Task: estimate the DFT (LDA) result for TePCl in P3m1, no. 156.
Answer: volume 23.4 Å³ per atom

Q: What does DFT-HSE06 give for Sc₄BiAs₂Te in Cmmm, no. 65?
A: The density of states within about 0.4 eV of the Fermi level is 0.258 states/eV per atom, the shear modulus (Hill average) is 50.09 GPa, the Young's modulus (Hill average) is 124.1 GPa, the highest zone-centre vibration of the computed cell is 280.1 cm⁻¹, the energy of mixing from Sc4Bi3Te and Sc4As3Te in the Cmmm structure is 89.71 meV/atom and the Poisson's ratio (Hill average) is 0.238.